{"compound": "O interstitial adjacent to the Ga-terminated GaAs(001)/Al2O3 interface", "system": "8.1 Å into the GaAs from interface 2, the lower cation-terminated (001) face of GaAs against Al2O3, bonded to 1 As + 1 Ga at charge 0, bonded to 4 Ga at charge -2", "method": "HISS", "remark": "one site in one model; the same calculation in HSE06 missed its lab check", "0/-2 trap level above the GaAs valence band edge [eV]": 1.51}
{"compound": "near-interface P vacancy in a pseudomorphic In0.5Ga0.5P/GaAs(001) heterostructure", "system": "0.7 Å into the In0.5Ga0.5P from interface 1, at a site bonded to 3 Ga + 1 In", "method": "r²SCAN", "remark": "one site in one model; not converged with the cell's size; the same calculation in HSE06 missed its lab check", "0/-1 trap level above the GaAs valence band edge [eV]": 0.47}
{"compound": "Ga on As's site near the interface of HfO2 on GaAs(110)", "system": "5.2 Å into the GaAs from interface 1, the upper (110) face of GaAs against HfO2, at a site bonded to 4 Ga", "method": "TASK", "remark": "one site in one model; one charge is only metastable; the same calculation in HSE06 missed its lab check", "+1/0 trap level above the GaAs valence band edge [eV]": -0.10}